Computed values

cubic SrTiO3 (Pm-3m), Rh on Ti's site; DD-RSH-CAM; distance from the Rh atom to its nearest neighbour, O (charge 0) 1.95 Å; displacement of the Rh atom from the lattice site (charge 0) 0.00 Å; distance from the Rh atom to its nearest neighbour, O (charge -1) 2.02 Å; displacement of the Rh atom from the lattice site (charge -1) 0.00 Å
rhombohedral YOF, Rh_Y; DD-RSH-CAM; distance from the Rh atom to its nearest neighbour, O (charge 0) 1.95 Å; displacement of the Rh atom from the lattice site (charge 0) 0.23 Å; distance from the Rh atom to its nearest neighbour, O (charge -1) 1.97 Å; displacement of the Rh atom from the lattice site (charge -1) 0.96 Å; distance from the Rh atom to its nearest neighbour, O (charge -2) 2.04 Å; displacement of the Rh atom from the lattice site (charge -2) 1.19 Å
Y₃Al₅O₁₂ garnet, Rh_Y; hybrid DFT (HSE06); distance from the Rh atom to its nearest neighbour, O (charge +2) 2.01 Å; displacement of the Rh atom from the lattice site (charge +2) 0.39 Å; distance from the Rh atom to its nearest neighbour, O (charge +1) 2.00 Å; displacement of the Rh atom from the lattice site (charge +1) 0.49 Å; distance from the Rh atom to its nearest neighbour, O (charge 0) 2.08 Å; displacement of the Rh atom from the lattice site (charge 0) 0.28 Å
rhombohedral LiNbO₃ (R3c), Rh_Nb; hybrid DFT (HSE06) (remark: this charge state isn't settled); distance from the Rh atom to its nearest neighbour, O (charge -1) 1.92 Å; displacement of the Rh atom from the lattice site (charge -1) 0.13 Å; distance from the Rh atom to its nearest neighbour, O (charge -2) 2.02 Å; displacement of the Rh atom from the lattice site (charge -2) 0.18 Å; distance from the Rh atom to its nearest neighbour, O (charge -3) 2.04 Å; displacement of the Rh atom from the lattice site (charge -3) 0.18 Å